Computed values

W on SiGe(110) was studied in r²SCAN, where its specific interfacial energy equals 1.55 J m-2.
the interface between Al and InGaAs2(110) was studied in r²SCAN, where its specific interfacial energy equals 0.429 J m-2.